Simulation summary

CaY2Al9 (No. 166) by SevenNet-l3i5 (machine-learned potential) → softest optical mode frequency at q = 0 (negative if unstable) 57.58 cm⁻¹
Mg3CdHg2Se6 (No. 12), in the Mg3CdHg2S6 lattice by DFT-HSE06 → softest optical mode frequency at q = 0 (negative if unstable) 23.85 cm⁻¹
Ag2In2Se3S (No. 6), uniaxially strained by +1% along [010] by DFT-PBEsol → softest optical mode frequency at q = 0 (negative if unstable) 19.81 cm⁻¹
RbKNaP (No. 186) by DFT-PBEsol → softest optical mode frequency at q = 0 (negative if unstable) 52.73 cm⁻¹
BaSrCu2Zn2 (No. 164) by PET-OMAD-S (machine-learned potential) → softest optical mode frequency at q = 0 (negative if unstable) 56.79 cm⁻¹
MgLu2Ag (No. 225) by DFT-HSE06 → softest optical mode frequency at q = 0 (negative if unstable) 69.83 cm⁻¹
D03 Mg3Nd by LDA+U → softest optical mode frequency at q = 0 (negative if unstable) 157.3 cm⁻¹
Ba2Lu2AgAuSe2Te4 (No. 38) by PET-OMAD-S (machine-learned potential) → softest optical mode frequency at q = 0 (negative if unstable) 21.98 cm⁻¹